We ran PBEsol+DMFT on Al5Cu4Mn in #123 (ε_biax = -1.5% in the (100) plane) and found that its highest long-lived on-site d-electron moment in the paramagnetic (PM) phase is 1.050 μB, its max. instantaneous d moment is 2.076 μB and its m*/m_band is 1.972.
We ran PBEsol+DMFT on Co2Ni in #227 and found that its highest long-lived on-site d-electron moment in the paramagnetic (PM) phase is 0.937 μB, its max. instantaneous d moment is 1.619 μB and its m*/m_band is 2.648.